Simulation summary

scheelite-type RbTcO$_4$ was studied in WC (remark: doubtful: it includes the strain energy of another functional's geometry), where its formation enthalpy equals -1.73 eV per atom.

lanthanum oxide (LaO) in Fm$\bar{3}$m was studied in MACE-MPA-0 (machine-learned potential), where its formation enthalpy equals -3.01 eV per atom.

L12 TaCo3 in Pm-3m was studied in WC (remark: doubtful: it includes the strain energy of another functional's geometry), where its formation enthalpy equals -0.27 eV per atom.

Experimentally, La2O3 (P-3m1) has a formation enthalpy of -1797 kJ/mol. A-La$_2$O$_3$ was studied in DFT-PBE, where its formation enthalpy equals -3.33 eV per atom.